{"compound": "Ta₂Ru₃Pd₃", "space_group": "Pmmm", "system": "Pd-site Pt (Pt_Pd) (next to 2 Pd, 6 Ru and 4 Ta), 1 in 12", "method": "optPBE-vdW", "density of states within about 0.4 eV of the Fermi energy [states/eV per atom]": 0.764}
{"compound": "ZnGa₈Al₂", "space_group": "P4/mmm", "system": "neutral Ga vacancy defect (Vac_Ga) (site 2 of 3), 33-atom cell, from the pure elements", "method": "DFT-PBEsol", "remark": "doubtful", "formation energy E_f [eV]": 0.4}